| compound | symmetry | theory | result |
|---|---|---|---|
| NaTiSe2 | I-4m2 | DFT-PBEsol | elastic modulus C12 20.05 GPa; elastic modulus C13 23.07 GPa; elastic modulus C33 66.93 GPa; elastic modulus C44 2.38 GPa; maximum site-projected spin moment 0.766 Bohr magnetons; ν (Hill average) 0.403 |
| Bi12SnO20 | I23, #197 | DFT-PBEsol | static dielectric constant κ 34.4 |